Task: estimate the LDA result for a (0001)-oriented Zn3Au3Ca surface [P63/m] (d_slab = 10.5 Å).
Answer: work function Φ 2.93 eV

Task: estimate the HSE06+D3(BJ) result for a neutral Te interstitial in InGa3Te3S [P3m1] (32-atom cell, from the pure elements) (remark: doubtful: it includes the strain energy of another functional's geometry).
Answer: formation enthalpy 1.66 eV